Computed values

crystal	space group	case	functional	remark	result
reaction Ru(chd)(CO)2* → Ru(chd)(CO)* + CO* on Ru(10-15)	-	chd: 1,3-cyclohexadiene	r²SCAN+rVV10//rev-vdW-DF2	this method puts whole depositions too far uphill	reaction energy (each species adsorbed separately) -0.28 eV
the reaction Ir(EtCp)(CO)* → Ir(EtCp)* + CO* on Ir(111)	-	-	harmonic transition-state theory on RPBE//rev-vdW-DF2	-	log10 of the forward rate constant in s⁻¹ (200 °C) 12.2; log10 of the forward rate constant in s⁻¹ (300 °C) 12.3; log10 of the forward rate constant in s⁻¹ (400 °C) 12.3; log10 of the backward rate constant in s⁻¹ (300 °C, per site at unit coverages) 7.3
4H-silicon carbide	P6$_3$mc	Cl substitutional on C, on the hexagonal site of C, net spin 0 μB at charge +3 and 1 μB at charge +2, in a metastable form at charge +3	HSE06	such barriers missed their lab check, and real ones can be far lower	classical capture barrier from the configuration-coordinate curves (hole capture at charge +2) 0.71 eV; Marcus capture barrier (hole capture at charge +2) 0.96 eV
C16 copper dialuminide	-	Y substitutional on Al	r²SCAN	not checked against measurements	relaxation volume 15.3 Å³; slope of the formation energy with tensile biaxial strain in the (001) plane 0 meV/%; slope of the formation energy with tensile strain under uniaxial stress along [100] 0 meV/%